First-principles data

When LiHgAl3Si3O12 (P-1) is calculated with r2SCAN meta-GGA, the ρ_calc is 4.47 g/cm^3, the E_compound − E_competing phases is 41 meV/atom and the energy of cohesion is 5.85 eV per atom. We ran r²SCAN+D4 on ScTe3 (P-3m1) and found that its ρ_calc is 5.67 g/cm^3, its E_compound − E_competing phases is 108 meV/atom and its DOS at EF is 0.04 per eV per atom. We ran r2SCAN meta-GGA on Zr36Cd15In3N19 (P3m1) and found that its ρ_calc is 7.31 g/cm^3, its E_compound − E_competing phases is 41 meV/atom, its energy of cohesion is 5.47 eV per atom and its DOS at EF is 0.35 per eV per atom. When Mg4TiTaN6 (C2) is calculated with r2SCAN meta-GGA, the ρ_calc is 5.58 g/cm^3, the E_compound − E_competing phases is 72 meV/atom, the energy of cohesion is 5.26 eV per atom and the DOS at EF is 0.32 per eV per atom. We ran r2SCAN meta-GGA on Gd3BiO6 (C2/m) and found that its ρ_calc is 8.70 g/cm^3, its E_compound − E_competing phases is 60 meV/atom and its energy of cohesion is 6.21 eV per atom. When Ba2TiPoO6 (Fm-3m) is calculated with r2SCAN meta-GGA, the ρ_calc is 7.05 g/cm^3, the E_compound − E_competing phases is 19 meV/atom and the energy of cohesion is 5.44 eV per atom. We ran r²SCAN+rVV10 on Mg2RhAgSb2 (I-42d) and found that its ρ_calc is 6.60 g/cm^3, its E_compound − E_competing phases is 40 meV/atom, its energy of cohesion is 3.45 eV per atom and its DOS at EF is 0.42 per eV per atom. When MnCo2Zn (Fm-3m) is calculated with r2SCAN meta-GGA, the ρ_calc is 8.43 g/cm^3, the energy of cohesion is 3.53 eV per atom and the DOS at EF is 0.49 per eV per atom. When Cs4MgS3 (P-1) is calculated with r²SCAN+rVV10, the ρ_calc is 3.96 g/cm^3, the E_compound − E_competing phases is 26 meV/atom and the energy of cohesion is 3.19 eV per atom. We ran r²SCAN+U on Y3MnAl4O12 (Ibca) and found that its ρ_calc is 4.66 g/cm^3 and its E_compound − E_competing phases is 19 meV/atom. When MgTe2O5 (Pbcn) is calculated with r²SCAN+rVV10, the ρ_calc is 5.21 g/cm^3, the E_compound − E_competing phases is 12 meV/atom and the energy of cohesion is 4.29 eV per atom. When ordered Li2SrGe0.8Si0.2O4 (P1) is calculated with r2SCAN meta-GGA, the ρ_calc is 4.05 g/cm^3, the E_compound − E_competing phases is 6 meV/atom and the energy of cohesion is 5.07 eV per atom. We ran HSE06+D3 on B15PN16 (Cmc2_1) and found that its ρ_calc is 2.38 g/cm^3. When filled skutterudite PrFe4As12 is calculated with r2SCAN meta-GGA, the ρ_calc is 7.33 g/cm^3, the E_compound − E_competing phases is -2 meV/atom and the DOS at EF is 0.33 per eV per atom. When BiMgSbO6 (P321) is calculated with r²SCAN+rVV10, the ρ_calc is 7.10 g/cm^3, the E_compound − E_competing phases is 26 meV/atom and the energy of cohesion is 4.42 eV per atom. We ran r2SCAN meta-GGA on NaMo3N4 (P-3m1) and found that its ρ_calc is 7.31 g/cm^3, its E_compound − E_competing phases is -26 meV/atom, its energy of cohesion is 5.23 eV per atom and its DOS at EF is 0.16 per eV per atom.